We ran MACE-MPA-0 (machine-learned potential) on $\mathrm{Sn_{Al}}$ (site 4 of 5) in InAl$_{5}$As$_{4}$Sb$_{2}$ (space group P3m1) (1 in every 20 substituted) and found that its ΔE$_{sub}$ is 0.91 eV.
When neutral $\mathrm{v_{S}}$ (next to 1 Nb and 2 V) in a sheet of VMoNbS$_{6}$ (supercell size: 27 atoms) is calculated with DFT (LDA), the net spin magnetisation per cell is 1.953 Bohr magnetons and the largest local magnetic moment (spin contribution) is 0.484 Bohr magnetons.
When neutral $\mathrm{Nb_{Ta}}$ (next to 8 Nb) in ordered Ta$_{0.6}$Nb$_{0.4}$ (space group I4/mmm) (supercell size: 25 atoms) is calculated with DFT (r2SCAN), the electronic DOS in a window of about ±0.4 eV centered on the Fermi energy is 1.322 states/eV per atom.
When RbK4CuSb2 (space group R-3m) is calculated with DFT (PBEsol) (remark: without LO-TO splitting), the maximum zone-center phonon frequency (no LO-TO splitting) is 245 1/cm.
We ran hybrid DFT (HSE06) on neutral $\mathrm{Sn_{Si}}$ (site 5 of 6) in ordered Sn$_{0.0625}$Ge$_{0.5625}$Si$_{0.375}$ (space group R3m) (supercell size: 48 atoms) and found that its calculated maximum gap around the Fermi energy is 0.803 eV and its calculated occupied-unoccupied gap is 0.803 eV.
We ran AM05 on a LaPdAg$_{2}$In$_{4}$(10$\bar{1}$0) slab (space group R$\bar{3}$m) (6.7-Å-thick slab) and found that its E$_{vac}$ − E$_{F}$ is 3.65 eV.
We ran r2SCAN+rVV10 on a sheet of Pt3TeS5 (space group Cm) (2 layers) (remark: doubtful) and found that its EA is 4.31 eV.
We ran r2SCAN+D3(BJ)-ATM+SOC on neutral $\mathrm{V_{In}}$ (site 3 of 3) in Ag$_{2}$In (space group P$\bar{6}$m2) (supercell size: 48 atoms) (remark: doubtful) and found that its electronic DOS in a window of about ±0.4 eV centered on the Fermi energy is 0.242 states/eV per atom.
We ran DFT (PBEsol) on $\mathrm{S_{Se}}$ (site 1 of 3) in La$_{6}$BiSe$_{5}$ (space group C2/m) (1 in every 15 substituted) and found that its electronic DOS in a window of about ±0.4 eV centered on the Fermi energy is 0.570 states/eV per atom.
We ran DFT (r2SCAN) on a MgYRh$_{4}$Sb$_{2}$(11$\bar{2}$0) slab (space group R$\bar{3}$m) (11.1-Å-thick slab) and found that its electronic DOS in a window of about ±0.2 eV centered on the Fermi energy is 0.557 states/eV per atom.
When CoNi$_{2}$Cu$_{5}$ (space group R3m) is calculated with PET-OMat-S (machine-learned potential), the lowest ω$_{opt}$(Γ) (< 0 if imaginary) is 46.32 1/cm.
When a neutral P vacancy (6-fold site) in Sc3Ni4P4 (space group C2/m) (33-atom cell) is calculated with DFT (r2SCAN), the average outward displacement of the defect's nearest neighbors is 0.045 angstrom and the maximum host-atom displacement is 0.128 angstrom.
We ran DFT (PBEsol) on Cd$_{2}$HgS$_{2}$Se (space group Cmc2$_{1}$) (remark: without LO-TO splitting) and found that its maximum zone-center phonon frequency (no LO-TO splitting) is 284 1/cm.
We ran DFT (PBEsol) on $\mathrm{Bi_{W}}$ in NbWMo$_{6}$ (space group P4/mmm) (1 in every 4 substituted) (remark: doubtful) and found that its ΔE$_{sub}$ is 2.23 eV.
We ran r2SCAN+SOC on Ba$_{2}$Pt$_{6}$GaAs (space group R$\bar{3}$m) and found that its electronic DOS in a window of about ±0.2 eV centered on the Fermi energy is 0.417 states/eV per atom.
We ran hybrid DFT (HSE06) on $\mathrm{Ge_{Cd}}$ in CdCN$_{2}$ (space group R$\bar{3}$m) (1 in every 16 substituted) and found that its calculated maximum gap around the Fermi energy is 3.270 eV and its calculated occupied-unoccupied gap is 3.270 eV.